{"formula": "HfO2/Ge(001) interface with a nearby oxygen vacancy", "case": "0.4 Å into the amorphous HfO2 from interface 1, the upper (001) face of Ge against HfO2, total charge 0, reaction: the O vacancy + H2 → 2 H on its cations", "xc": "r2SCAN+rVV10", "remark": "one path at one site in one model; the bonds that change differ from those named; not checked against measurements", "ΔE_IS vs. neutral site + H2(g) [eV]": -0.07, "transition-state energy relative to the isolated neutral site and gas-phase H2 [eV]": 1.24, "energy of the reaction-path end point relative to the neutral site and H2 at infinite separation [eV]": -0.54}
{"formula": "2H-WSe2", "case": "vacancy–O defect pair (VSe–OSe), 2H structure, cell fixed at measured values, net charge 0, local symmetry C_3v", "xc": "PBEsol", "mean O–W distance (defect O to 3 W neighbours) [Å]": 2.047}
{"formula": "initial complex of WH2(O)F2 with SiH4 on the gas-phase ligand-exchange pathway to WH3(O)F + SiH3F", "case": "S = 0", "xc": "ωB97X-D3(BJ)", "d(W–F) for the bond broken by the reaction [Å]": 1.88, "MBO(W–F) for the bond broken during the reaction": 0.91, "d(Si–H) for the bond broken by the reaction [Å]": 1.50, "MBO(Si–H) for the bond broken during the reaction": 0.82, "r_W–H (bond formed during the reaction) [Å]": 2.38, "Mayer bond index of the W-H bond that the reaction creates": 0.11}
{"formula": "CH3CH(CH3)OH adsorbed on the Pt(111) surface", "xc": "RPBE//rev-vdW-DF2", "remark": "the same calculation in rev-vdW-DF2 missed its lab check", "adsorption energy E_ads (negative = bound) [eV]": 0.12, "formation energy taking CH4(g), H2O(g) and H2(g) as reference states [eV]": 2.71}